Computed values

Q: What does r2SCAN+rVV10 give for F₆InScSn (P3m1, #156)?
A: The n(Sc 3d) per atom summed over filled states is 1.0, the normalized first moment of the occupied Sc 3d projected density of states about the VBM is -5.35 eV, the n(In 5s) per atom summed over filled states is 1.8, the normalized first moment of the occupied In 5s projected density of states about the VBM is -0.91 eV, the n(In 5p) per atom summed over filled states is 0.5 and the normalized first moment of the occupied In 5p projected density of states about the VBM is -3.97 eV.